Computed values

Compound	Symmetry	Functional	Result
FeBaAsF	P4/nmm, #129	r²SCAN	me* (∥ ab) 0.64 m_e; electron effective mass along [001] 5.7 m_e
BiAlNi2Ti2	I-42d, #122	r²SCAN	me* (∥ ab) 0.76 m_e; electron effective mass along [001] 1.4 m_e
RuFeLi4O6	C2, #5	r2SCAN+U	electron m* (∥ b) 2.1 m_e; electron effective mass along the a axis 2.1 m_e
Mn3K4F10	I4/mmm, #139	r2SCAN+U	me* (∥ ab) 0.54 m_e; electron effective mass along [001] 0.58 m_e
C15H14BrN3O4	P2_1, #4	r2SCAN+rVV10	electron m* (∥ b) 7.3 m_e
C4H10N4O2	P2_1/c, #14	r2SCAN+rVV10	electron m* (∥ b) 1.8 m_e; electron effective mass at 5° from the a axis 4.2 m_e; effective mass of electrons at an angle of 5° to the normal of the ab plane 18 m_e
BaMnPO4ClF	P2_1/c, #14	r2SCAN+U	electron effective mass along [001] 0.47 m_e; electron m* (∥ b) 0.51 m_e
V2O3F3	P1	r2SCAN+U	effective electron mass at 3° to the [101] direction 2.4 m_e; effective electron mass at 21° to the [01−1] direction 3.0 m_e; effective electron mass at 23° to the [1−10] direction 3.4 m_e
ZrY3O6	R-3, #148	r²SCAN	me* (∥ ab) 2.1 m_e; electron effective mass along [001] 1.8 m_e
C14H18BrNO3S	P-1	r2SCAN+rVV10	effective electron mass at 16° to the [110] direction 6.1 m_e; effective electron mass at 5° to the [1−10] direction 8.7 m_e
NiLa2BaO5	Immm, #71	r2SCAN+U	electron effective mass along [001] 0.60 m_e; electron m* (∥ b) 0.95 m_e; electron effective mass along the a axis 2.0 m_e
SrB2S4	Cccm, #66	r²SCAN	electron effective mass along [001] 0.53 m_e; electron m* (∥ b) 0.59 m_e; electron effective mass along the a axis 0.79 m_e
Eu2BaSi3O10	P2_1/m, #11	r²SCAN	electron m* (∥ b) 23 m_e; me* at 5° from c 38 m_e
CdPb2SrCl8	P2/m, #10	r2SCAN+rVV10	effective electron mass at 11° to the [10−1] direction 0.83 m_e; effective electron mass at 12° to the [101] direction 1.5 m_e; electron m* (∥ b) 2.5 m_e
PaCa3Na2Te6	C2/m, #12	r2SCAN+rVV10	effective electron mass at 19° to the a* axis 8.4 m_e; electron m* (∥ b) 8.7 m_e; me* at 19° from c 21 m_e
Cs2PdSb2	Cmcm	r2SCAN+rVV10	electron effective mass along the a axis 0.43 m_e; electron effective mass along [001] 0.82 m_e; electron m* (∥ b) 1.4 m_e
hexagonal FeInO3	P63/mmc	r2SCAN+U	me* (∥ ab) 2.0 m_e; electron effective mass along [001] 31 m_e
Sr(VO)2(AsO4)2	P212121	r2SCAN+U	electron effective mass along the a axis 1.0 m_e
HfMnLi2O4	I-4m2, #119	r2SCAN+U	me* (∥ ab) 0.44 m_e; electron effective mass along [001] 23 m_e
AlBaIO6	P312, #149	r²SCAN	me* (∥ ab) 0.61 m_e; electron effective mass along [001] 0.85 m_e
NpSr2Tl2O6	C2/m, #12	r²SCAN	effective electron mass at 7° to the [101] direction 3.0 m_e; effective electron mass at 10° to the [10−1] direction 3.4 m_e; electron m* (∥ b) 4.5 m_e
CrYBaO4	Pnma, #62	r2SCAN+U	electron m* (∥ b) 3.0 m_e; electron effective mass along [001] 4.1 m_e
C12H15N3O7S	P2_1, #4	r2SCAN+rVV10	electron effective mass at 2° from the a axis 2.8 m_e; effective mass of electrons at an angle of 2° to the normal of the ab plane 31 m_e
Li2SrPaBr8	P-1	r2SCAN+rVV10	me* at 5° from c 3.7 m_e; electron effective mass at 15° from the b axis 43 m_e